{"compound": "TaRhCu", "space_group": "I4mm", "method": "r²SCAN", "net spin moment [μB/atom]": 0.00}
{"compound": "SrCuSb2O5", "space_group": "P-1", "method": "r²SCAN", "volumetric mass density [g cm⁻³]": 5.11, "decomposition energy (negative if stable) [meV/atom]": 285, "cohesive energy of the solid [eV/atom]": 4.32}
{"compound": "Mg2FeScMo2O8", "space_group": "Pmma", "method": "r2SCAN+U", "volume per atom [Å3/atom]": 11.6}
{"compound": "Li2Cr2B4O9(OH)3", "space_group": "P1", "method": "r2SCAN+U", "shear modulus of elasticity [GPa]": 100, "Young modulus [GPa]": 239}